Simulation summary

Y8GaAl2 (C2/m, no. 12) | r²SCAN | N(EF) 0.82 per eV per atom
MoPt3 (P4/mmm, no. 123) | r²SCAN | average interband ε₂ between 800 and 2500 nm 55